DFT results

initially pristine α-MoO3(010) with HBr adsorbed at 10.8 nm⁻², 1.29 nm² cell by rev-vdW-DF2//r2SCAN+rVV10 (remark: a rebuilt layer, which a real surface needn't reach; the slab may be too thin) => vacuum level shift relative to the unmodified surface, referenced to the electrostatic potential deep in the slab -1.11 eV
Ta4N5 (space group I4/m, #87), fluorine trapped by the tantalum vacancy, F next to 2 Ta and 3 N by r2SCAN (remark: not checked against measurements) => vacancy trapping energy of interstitial fluorine neglecting zero-point energy (positive when trapping is favorable) 0.99 eV, ZPE-corrected binding energy of interstitial fluorine to the vacancy (positive for attraction) 0.99 eV
Si2N2O (disilicon dinitride oxide) (space group Cmc2_1, #36), Sb-for-Si substitution, net spin 1 μB at charge -2 and 0 μB at charge -3, in a metastable form at charge -3 by DD-r2SCAN (remark: one charge is never the lowest (negative U); the same atoms are lower as another defect; such barriers missed their lab check, and real ones can be far lower) => classical activation energy for electron capture at charge -2, from the CC diagram 0.00 eV, Eb (Marcus), electron capture, q = -2 0.00 eV
SiF2I2* dissociation to SiFI2* and F* on NiSi(010) with mixed Ni/Si termination (indexed with b < a < c) by RPBE//rev-vdW-DF2 (remark: not checked against measurements) => ΔrE for separately adsorbed species -0.95 eV
atomic H adsorbed on Si-terminated NbSi2(10-12) precovered with 9.8 Si per nm², 1.53 nm² cell by rev-vdW-DF2 => q_ads (Bader) -0.62 e, change in surface work function after adsorption -0.03 eV, highest harmonic wavenumber of the adsorbate 2035 cm^-1
N2O adsorbed on Ru(0001) precovered with 2.9 PF3 per nm², 1.02 nm² cell by optB88-vdW//rev-vdW-DF2 (remark: the same calculation in rev-vdW-DF2 missed its lab check on clean surfaces; an adsorbed state may be short-lived) => weakening of adsorption relative to the clean surface (positive if weaker) 0.05 eV
W-on-Hf substitution near the interface between an amorphous HfO2 overlayer and a WS2 monolayer, 2.2 Å into the amorphous HfO2 from interface 1, at a site bonded to 7 O by r2SCAN+rVV10 (remark: one site in one model; shallow levels aren't counted; its depth differs with its charge) => stable charge state with the Fermi level at the VBM of monolayer WS2 2 e, stable charge state with the Fermi level at the conduction band minimum of monolayer WS2 1 e
α-aluminum(III) oxide (space group R-3c, #167), interstitial Rh, charge 0, spin 1/2, about C1 symmetry, nucleus: O with 3 Al at 1.82 to 1.93 Å and 1 Rh at 2.03 Å, 2.03 Å from the atom with the most spin by HSE06 => ¹⁷O A_iso -31.0 MHz, ¹⁷O anisotropic HFCC A_aniso (A∥ = A_iso + 2A_aniso) -9.82 MHz, quadrupolar coupling constant χ of oxygen-17 -2.75 MHz, asymmetry of the EFG tensor 0.36, Voronoi spin population of the atom 0.050 electrons, integrated s spin density inside the atomic PAW sphere 0.004 electrons
zero-bias MIM junction of FE ZrO2(001) (Pca2_1) with W(110) on both sides, 8 cation planes thick, bcc W strained to fit the film, abrupt single-domain model, polarization counted from cubic fluorite, with 1/2 O added for each outermost cation at its top interface by PBEsol on r2SCAN+rVV10 geometries (remark: not checked against measurements; such voltages were far off in lab checks, mostly with the wrong sign) => built-in potential Vbi (n-type Schottky barrier at the top electrode minus that at the bottom, at D = 0) -0.31 V
polar orthorhombic Hf0.5Zr0.5O2 (space group Pca2_1) with 6.25% of the cations replaced by Al and 3.12% of the anions replaced by F, stress-free, one quasi-random Hf15Zr15Al2O62F2 cell, lowest unconstrained path found for polarization reversal in 32 formula units by r2SCAN+rVV10 => cell volume per cation at the saddle point 33.47 Å3, calculated electronic band gap (at the transition state) 4.48 eV
dissociation step *SiF2CH3 → *CH3 + *SiF2 on the (111) facet of Pt by harmonic transition-state theory on RPBE//rev-vdW-DF2 => lg(k_fwd/s⁻¹) at 200 °C 5.1, lg(k_fwd/s⁻¹) at 300 °C 6.4, lg(k_fwd/s⁻¹) at 400 °C 7.3, log10 kb (s⁻¹ per site, unit coverages) at 300 °C 4.0
HfO2 (hafnium(IV) oxide) (space group P4_2/nmc, #137), Ni-for-Hf substitution by HSE06 (remark: less sure for a partly filled d or f shell; the host's gap may be too narrow; this method missed its lab check) => (3+/-) defect level above the top of the valence band 1.63 eV, (3+/-) defect level below the bottom of the conduction band 4.70 eV, (-/2-) defect level above the top of the valence band 1.85 eV, (-/2-) defect level below the bottom of the conduction band 4.48 eV, (2-/3-) defect level above the top of the valence band 4.86 eV, (2-/3-) defect level below the bottom of the conduction band 1.47 eV